Calculated properties

DFT-HSE06 gives monoclinic Li2SbF5 (Cm, no. 8) (carriers: electrons) an electron mass in HSE06 without spin-orbit coupling, in the lightest direction of 1.093 mₑ, an electron mass in HSE06 without spin-orbit coupling, in the heaviest direction of 1.98 mₑ, an assured density-of-states mass of the electrons in HSE06 without spin-orbit coupling of 1.43 mₑ, a complexity factor of the electrons in HSE06 without spin-orbit coupling of 1.8, an assured complexity factor of the electrons in HSE06 without spin-orbit coupling of 1.1 and a least vertical distance from the electrons' band to the next, near its edge, in HSE06 without spin-orbit coupling of 0.61 eV. DFT-HSE06 predicts that orthorhombic Ta2BiO6F (Imma, no. 74) (carriers: electrons) has an electron mass in HSE06 without spin-orbit coupling, in the lightest direction of 0.52 mₑ, an electron mass in HSE06 without spin-orbit coupling, in the heaviest direction of 0.75 mₑ, an assured density-of-states mass of the electrons in HSE06 without spin-orbit coupling of 0.62 mₑ, a complexity factor of the electrons in HSE06 without spin-orbit coupling of 0.90, an assured complexity factor of the electrons in HSE06 without spin-orbit coupling of 0.90 and a least vertical distance from the electrons' band to the next, near its edge, in HSE06 without spin-orbit coupling of 0.68 eV.